Computed values

When TaPdAl (I4mm) is calculated with WC, the density of electronic states g(E) within roughly 0.2 eV on either side of the Fermi level is 0.338 states/eV per atom and the average vF is 4.823 10⁵ m/s.

We ran LDA on MoAs2 (C2/m) ((001) biaxial strain, ε = -0.8%) and found that its density of electronic states g(E) within roughly 0.2 eV on either side of the Fermi level is 0.348 states/eV per atom.

When TiHfNiAu (P4mm) is calculated with LAK, the density of electronic states g(E) within roughly 0.2 eV on either side of the Fermi level is 0.646 states/eV per atom and the average vF is 3.306 10⁵ m/s.

When NaO3 (P2_1) (uniaxial strain ∥ [001]: -1%) is calculated with PBEsol, the density of electronic states g(E) within roughly 0.2 eV on either side of the Fermi level is 1.148 states/eV per atom.

We ran PBEsol on GaAu2Y3 (P4/mmm) (uniaxial strain ∥ [100]: -0.75%) and found that its density of electronic states g(E) within roughly 0.2 eV on either side of the Fermi level is 0.580 states/eV per atom, its strain energy is 0.235 meV atom⁻¹ and its σ_uniaxial (tensile > 0) is -0.617 GPa.

When TiAlSiN (P6_3mc) is calculated with PBEsol, the density of electronic states g(E) within roughly 0.2 eV on either side of the Fermi level is 0.593 states/eV per atom.

When AlTa (Cmcm) is calculated with WC, the density of electronic states g(E) within roughly 0.2 eV on either side of the Fermi level is 0.475 states/eV per atom.

We ran HSE06 on In2Sc2S (R-3m) and found that its density of electronic states g(E) within roughly 0.2 eV on either side of the Fermi level is 0.488 states/eV per atom, its Hill-averaged shear modulus GH is 29.09 GPa, its E_Hill is 76.50 GPa, its c11 is 109.7 GPa, its c12 is 29.07 GPa and its c13 is 51.45 GPa.